[DFT-HSE06] θ-Al₂O₃ [C2/m], Mg_Al-F_O associate, charge -1, spin 1/2, on the O site with 3 Al at a mean 1.83 Å and the Al site with 6 O at a mean 1.93 Å, about C1 symmetry, nucleus: Al with 4 O at 1.74 to 1.84 Å, 2.63 Å from the atom with the most spin (remark: this charge is never the stable one; the isotropic part lacks core polarization): principal ²⁷Al hyperfine value (smallest in size) = 147 MHz, principal ²⁷Al hyperfine value (middle in size) = 147 MHz, principal ²⁷Al hyperfine value (largest in size) = 188 MHz
[DFT-HSE06] w-AlN, Zr_Al-Ti_Al associate, charge +1, spin 1/2, about Cs symmetry, nucleus: Al with 4 N at 1.88 to 1.93 Å, 3.0 Å from the atom with the most spin (remark: the isotropic part lacks core polarization): principal ²⁷Al hyperfine value (smallest in size) = 21.3 MHz, principal ²⁷Al hyperfine value (middle in size) = 22.1 MHz, principal ²⁷Al hyperfine value (largest in size) = 24.9 MHz
[DFT-HSE06] hafnon (HfO₄Si), F_O-Al_Si associate, charge +1, spin 1/2, about C1 symmetry, nucleus: Al with 3 O at 1.68 to 1.79 Å and 1 F at 1.73 Å, part of the defect, 1.79 Å from the atom with the most spin (remark: the isotropic part lacks core polarization): principal ²⁷Al hyperfine value (smallest in size) = -20.4 MHz, principal ²⁷Al hyperfine value (middle in size) = -24.3 MHz, principal ²⁷Al hyperfine value (largest in size) = -25.0 MHz